DFT results

GeTiO3 (Pm-3m, no. 221) was studied in DFT (PBE), where its atomic volume equals 11.7 Å³/atom. Within hybrid DFT (HSE06), an isolated sheet of PtS2 (ε_biax = +4% in plane) is found to have a calculated band gap E_g of 2.30 eV. Within DFT (PBEsol), a sheet of SnBiSbTe4 (+2% uniaxial strain in its plane, at right angles to a shortest lattice vector) is found to have an EA of 4.51 eV. PdAl (Pm-3m, no. 221) (same cell size and shape as PdCu) was studied in MACE-MPA-0 (machine-learned potential), where its polycrystalline longitudinal sound velocity equals 5.760 km s⁻¹, its isotropic aggregate V_S equals 2.472 km s⁻¹ and its θ_D from the mean sound velocity equals 346.6 K.